Within r2SCAN+rVV10, dicobalt hexacarbonyl tert-butylacetylene adsorbed on a full inhibitor layer of aniline (bound by aniline → C6H6N* + ½ H2; 1.9 per nm²) on Ru(0001) (clean surface) (1.57 nm² supercell) is found to have a shortest O–H distance between the molecule and an inhibitor (O in the molecule, H in the inhibitor) of 2.38 Å, a z(Co, precursor) − z(top heavy atom, undisturbed layer) of 3.2 Å and a net Bader charge on the adsorbed molecule of -0.09 e.

Within r2SCAN+rVV10, Mo(CO)6 adsorbed on a full inhibitor layer of 1,2,4-triazole (bound by triazole → C2H2N3* + ½ H2; 5.6 per nm²) on bare TiN(100) (1.78 nm² cell) is found to have a shortest O–H distance between the molecule and an inhibitor (O in the molecule, H in the inhibitor) of 2.44 Å, a z(Mo, precursor) − z(top heavy atom, undisturbed layer) of 3.5 Å and a net Bader charge on the adsorbed molecule of -0.01 e.

Tetraisopropoxohafnium adsorbed on a full inhibitor layer of butanethiol (bound by BuSH → C4H9S* + ½ H2; 6.1 per nm²) on bare W(110) (1.48 nm² cell) was studied in r2SCAN+rVV10, where its shortest O–H distance between the molecule and an inhibitor (O in the molecule, H in the inhibitor) equals 2.43 Å, its z(Hf, precursor) − z(top heavy atom, undisturbed layer) equals 3.7 Å and its net Bader charge on the adsorbed molecule equals 0.00 e.

MoO2Cl2 adsorbed on a full inhibitor layer of butanethiol (bound by BuSH → C4H9S* + ½ H2; 5.6 per nm²) on Cu(110) (clean surface) (1.08 nm² supercell) was studied in r2SCAN+rVV10, where its shortest O–H distance between the molecule and an inhibitor (O in the molecule, H in the inhibitor) equals 2.52 Å, its z(Mo, precursor) − z(top heavy atom, undisturbed layer) equals 2.9 Å and its net Bader charge on the adsorbed molecule equals -0.25 e.